Calculated properties

According to ωB97M-V//ωB97X-D3(BJ), gaseous Mo(acac)3⁺ (triplet, cation of: tris(acetylacetonato)molybdenum) (remark: the singlet is spin-contaminated, so the true gap is probably about twice this) has a ΔE_elec(singlet − triplet) of 0.32 eV.